r²SCAN gives SrCa3Hf4O12 (Pm, monoclinic) (remark: signs depend on the cell's orientation) a Pockels coefficient (r11) of -0.77 pm/V, a Pockels coefficient (r62) of 0.48 pm/V, a Pockels coefficient (r42) of -0.32 pm/V, a Pockels coefficient (r31) of 0.23 pm/V, a Pockels coefficient (r53) of 0.22 pm/V and a Pockels coefficient (r51) of -0.19 pm/V.